hydrolytic cleavage of the silicon–carbon bond of the low-k organosilicate model compound SiF3-CH3 by H3O⁺ in aqueous acid, microsolvated by 2 extra waters, 1 mol/L etchant, associative route by ωB97M-V/SMD//B3LYP-D4 (remark: this method missed its lab check; probably too high, as the hydronium must stay beside the bond) => Gibbs energy of the reactant complex relative to the separated reactants (25 °C) 37.1 kJ/mol, Gibbs energy of the intermediate relative to the separated reactants (adduct, 25 °C) 65.7 kJ/mol, Gibbs energy of the second transition state relative to the separated reactants (Si-O forms, Si-C breaks and 2 H transfers, 25 °C) 186.5 kJ/mol, Gibbs energy of the product complex relative to the separated reactants (25 °C) -22.0 kJ/mol
HO2⁻-induced Si–O scission in Si(OH)2F-OSiH3 (a cluster mimicking SiO2) in aqueous medium via a pathway that preserves the reagent's O–O bond, microsolvated by 3 extra waters, 1 mol/L etchant, associative route by ωB97M-V/C-PCM//B3LYP-D4 (remark: this method missed its lab check) => Gibbs energy of the reactant complex relative to the separated reactants (25 °C) -34.2 kJ/mol, Gibbs energy of the first transition state relative to the separated reactants (Si-O forms, 25 °C) 0.5 kJ/mol, Gibbs energy of the intermediate relative to the separated reactants (adduct, 25 °C) -31.4 kJ/mol, Gibbs energy of the second transition state relative to the separated reactants (Si-O breaks, 25 °C) 29.3 kJ/mol, Gibbs energy of the product complex relative to the separated reactants (25 °C) -5.5 kJ/mol
Hf–O bond cleavage in Hf(OH)2F-OHf(OH)3 (a cluster model of HfO2) by H3PO4 in aqueous solution, microsolvated by 3 extra waters, 1 mol/L etchant, metal binds the entering ligand first by LC-ωPBE-D3(BJ)/SMD//B3LYP-D4 (remark: this method missed its lab check; includes the metal's uptake of water; the metal may hold too few waters; forms with a further bridge, which can be much lower, were left out) => Gibbs energy of the reactant complex relative to the separated reactants (25 °C) -109.0 kJ/mol, Gibbs energy of the first transition state relative to the separated reactants (Hf-O forms, 25 °C) -84.3 kJ/mol, Gibbs energy of the first intermediate relative to the separated reactants (with the bond whole and a new group other than water on the metal, 25 °C) -141.5 kJ/mol, Gibbs energy of the second intermediate relative to the separated reactants (with the bond whole and a new group other than water on the metal, 25 °C) -84.0 kJ/mol, Gibbs energy of the third transition state relative to the separated reactants (Hf-O breaks, 25 °C) -69.1 kJ/mol, Gibbs energy of the product complex relative to the separated reactants (25 °C) -91.1 kJ/mol
the aqueous cleavage of the Si-O bond of Si(CH3)-O at a corner of the cage Si4O6, whose other corners bear H (a cluster model of a low-k organosilicate) by water (helped by H3PO4), 3 further explicit waters, etchant at 1 mol/L, direct path with no adduct by PBE0-D3(BJ)/SMD//B3LYP-D4 (remark: this method missed its lab check) => Gibbs energy of the reactant complex relative to the separated reactants (25 °C) 18.0 kJ/mol, Gibbs energy of the transition state relative to the separated reactants (Si-O forms, Si-O breaks and 4 H transfers, 25 °C) 73.2 kJ/mol, Gibbs energy of the product complex relative to the separated reactants (25 °C) -45.6 kJ/mol
the aqueous oxidation of the Si-H bond of Si(OH)F2-H by HO2⁻, 3 further explicit waters, etchant at 1 mol/L, multistep oxidation by ωB97M-V/C-PCM//B3LYP-D4 (remark: this method missed its lab check) => Gibbs energy of the reactant complex relative to the separated reactants (25 °C) -35.7 kJ/mol, Gibbs energy of the intermediate relative to the separated reactants (adduct, 25 °C) -52.5 kJ/mol, Gibbs energy of the product complex relative to the separated reactants (25 °C) -498.3 kJ/mol
B–F bond rupture in [B(OH)2F-F]⁻ on reaction with OH⁻ under aqueous conditions, with 3 extra water molecules treated explicitly, 1 mol L⁻¹ etchant, via a dissociative pathway by ωB97M-V/SMD//B3LYP-D4 (remark: this method missed its lab check; continuum solvation is poor at so high a charge) => Gibbs energy of the reactant complex relative to the separated reactants (25 °C) 30.9 kJ/mol, Gibbs energy of the first transition state relative to the separated reactants (B-F breaks, 25 °C) 63.9 kJ/mol, Gibbs energy of the intermediate relative to the separated reactants (with the bond broken and nothing in its place, 25 °C) 34.7 kJ/mol, Gibbs energy of the second transition state relative to the separated reactants (B-O forms and H transfer, 25 °C) 77.0 kJ/mol, Gibbs energy of the product complex relative to the separated reactants (25 °C) -0.7 kJ/mol
aqueous cleavage of the Si-H bond of Si(SiH3)(PH2)(OH)-H (a cluster model of silicon with phosphorus) by F⁻, microsolvated by 3 extra waters, 1 mol/L etchant, associative route by PBE0-D3(BJ)/SMD//B3LYP-D4 (remark: this method missed its lab check) => Gibbs energy of the reactant complex relative to the separated reactants (25 °C) 15.2 kJ/mol, Gibbs energy of the first transition state relative to the separated reactants (Si-F forms, 25 °C) 47.8 kJ/mol, Gibbs energy of the first intermediate relative to the separated reactants (adduct, 25 °C) 28.2 kJ/mol, Gibbs energy of the second intermediate relative to the separated reactants (with the bond broken and a new group on the center, 25 °C) 78.7 kJ/mol, Gibbs energy of the third transition state relative to the separated reactants (2 H transfers, 25 °C) 75.5 kJ/mol, Gibbs energy of the product complex relative to the separated reactants (25 °C) -42.2 kJ/mol
aqueous GeH(GeH3)F–H + H2O reaction (Ge–H cleavage, germanium cluster model), in neat water with 3 additional explicit waters, associative route by ωB97M-V/C-PCM//B3LYP-D4 (remark: this method missed its lab check) => Gibbs energy of the reactant complex relative to the separated reactants (25 °C) 19.1 kJ/mol, Gibbs energy of the intermediate relative to the separated reactants (adduct, 25 °C) 14.7 kJ/mol, Gibbs energy of the second transition state relative to the separated reactants (Ge-H breaks and 4 H transfers, 25 °C) 150.0 kJ/mol, Gibbs energy of the product complex relative to the separated reactants (25 °C) 3.2 kJ/mol
reaction in water of the H2F3⁻ anion with the silicon nitride model compound Si(NH2)2(OH)-NHSiH3 to break the Si–N bond, microsolvated by 3 extra waters, 1 mol/L etchant, associative route by r2SCAN-D4/SMD//B3LYP-D4 (remark: this method missed its lab check) => Gibbs energy of the reactant complex relative to the separated reactants (25 °C) -15.2 kJ/mol, Gibbs energy of the first transition state relative to the separated reactants (Si-F forms, 25 °C) 4.8 kJ/mol, Gibbs energy of the first intermediate relative to the separated reactants (adduct, 25 °C) -52.6 kJ/mol, Gibbs energy of the second transition state relative to the separated reactants (2 H transfers, 25 °C) -40.2 kJ/mol, Gibbs energy of the second intermediate relative to the separated reactants (adduct, 25 °C) -59.2 kJ/mol, Gibbs energy of the third transition state relative to the separated reactants (Si-F forms, 25 °C) -19.9 kJ/mol
Si(GeH3)2(OH)-H + H2O2 reaction (aqueous Si-H oxidation, cluster model of SiGe), with 3 extra water molecules treated explicitly, 1 mol L⁻¹ etchant, oxidation via a multistep mechanism by ωB97M-V/SMD//B3LYP-D4 (remark: this method missed its lab check) => Gibbs energy of the reactant complex relative to the separated reactants (25 °C) 21.8 kJ/mol, Gibbs energy of the intermediate relative to the separated reactants (adduct, 25 °C) 85.7 kJ/mol, Gibbs energy of the second transition state relative to the separated reactants (H-O forms, Si-H breaks, O-O breaks and H transfer, 25 °C) 118.0 kJ/mol, Gibbs energy of the product complex relative to the separated reactants (25 °C) -420.6 kJ/mol
the aqueous cleavage of the In-As bond of InCl2(H2O)-AsH2 (a cluster model of InAs) by OH⁻, 3 further explicit waters, etchant at 1 mol/L, hydrolysis by PBE0-D3(BJ)/SMD//B3LYP-D4 (remark: this method missed its lab check; includes the metal's uptake of water; the metal may hold too few waters) => Gibbs energy of the reactant complex relative to the separated reactants (25 °C) -41.1 kJ/mol, Gibbs energy of the first transition state relative to the separated reactants (3 H transfers, 25 °C) 69.9 kJ/mol, Gibbs energy of the intermediate relative to the separated reactants (with the bond whole and no new group other than water on the metal, 25 °C) 19.5 kJ/mol, Gibbs energy of the second transition state relative to the separated reactants (In-As breaks, 25 °C) 23.0 kJ/mol, Gibbs energy of the product complex relative to the separated reactants (25 °C) 19.6 kJ/mol
aqueous cleavage of the As-O bond of As(OH)2-OAs(OH)2 (a cluster model of the native oxide of a III-V compound of As) by HF, 3 additional explicit water molecules, 1 M etchant, direct pathway without adduct formation by LC-ωPBE-D3(BJ)/SMD//B3LYP-D4 (remark: this method missed its lab check) => Gibbs energy of the reactant complex relative to the separated reactants (25 °C) 20.1 kJ/mol, Gibbs energy of the transition state relative to the separated reactants (As-F forms, As-O breaks and 4 H transfers, 25 °C) 74.2 kJ/mol, Gibbs energy of the product complex relative to the separated reactants (25 °C) 11.6 kJ/mol
reaction SiH2(SiH3)-SiH3 + HCl (Si-Si cleavage, aqueous, Si cluster model), 3 more waters included explicitly, 1 mol dm⁻³ etchant with its components already associated, proceeds directly with no adduct by DLPNO-CCSD(T)/CBS//B3LYP-D4 plus ωB97M-V/SMD solvation (remark: this method missed its lab check) => Gibbs energy of the reactant complex relative to the separated reactants (25 °C) 31.6 kJ/mol, Gibbs energy of the transition state relative to the separated reactants (Si-Cl forms, Si-Si breaks and H transfer, 25 °C) 135.2 kJ/mol, Gibbs energy of the product complex relative to the separated reactants (25 °C) -29.3 kJ/mol
aqueous-phase reaction in which peroxyacetic acid oxidizes the Ge-Ge bond of the germanium model cluster Ge(GeH3)3-GeH3, concerted oxidation with 3 additional explicit waters, etchant concentration 1 mol L⁻¹ by ωB97M-V/SMD//B3LYP-D4 (remark: this method missed its lab check) => Gibbs energy of the reactant complex relative to the separated reactants (25 °C) 24.2 kJ/mol, Gibbs energy of the product complex relative to the separated reactants (25 °C) -320.9 kJ/mol
aqueous oxidation of the Si-Si bond of SiH2(OH)-Si(SiH3)(GeH3)2 (a cluster model of SiGe) by peracetic acid, with 3 extra water molecules treated explicitly, 1 mol L⁻¹ etchant, oxidation via a multistep mechanism by r2SCAN-D4/SMD//B3LYP-D4 (remark: this method missed its lab check) => Gibbs energy of the reactant complex relative to the separated reactants (25 °C) 21.1 kJ/mol, Gibbs energy of the first transition state relative to the separated reactants (Si-O forms and H transfer, 25 °C) 73.4 kJ/mol, Gibbs energy of the intermediate relative to the separated reactants (adduct, 25 °C) 52.1 kJ/mol, Gibbs energy of the second transition state relative to the separated reactants (Si-O forms, Si-Si breaks and O-O breaks, 25 °C) 41.8 kJ/mol, Gibbs energy of the product complex relative to the separated reactants (25 °C) -475.1 kJ/mol
aqueous cleavage of the Si-N bond of Si(NH2)3-NHSiH3 (a cluster model of silicon nitride) by acetic acid, microsolvated by 3 extra waters, 1 mol/L etchant, associative route by r2SCAN-D4/SMD//B3LYP-D4 (remark: this method missed its lab check) => Gibbs energy of the reactant complex relative to the separated reactants (25 °C) 0.6 kJ/mol, Gibbs energy of the first transition state relative to the separated reactants (Si-O forms and H transfer, 25 °C) 30.6 kJ/mol, Gibbs energy of the first intermediate relative to the separated reactants (adduct, 25 °C) -17.5 kJ/mol, Gibbs energy of the second transition state relative to the separated reactants (2 H transfers, 25 °C) -4.2 kJ/mol, Gibbs energy of the second intermediate relative to the separated reactants (adduct, 25 °C) -51.2 kJ/mol, Gibbs energy of the third transition state relative to the separated reactants (Si-O forms, 25 °C) -0.4 kJ/mol